According to PBE, alpha-Al₂O₃ (R3̄c) has a calculated Eg of 5.8 eV. Experimentally, it has a band gap of 9.0 eV (α (corundum), approximate value).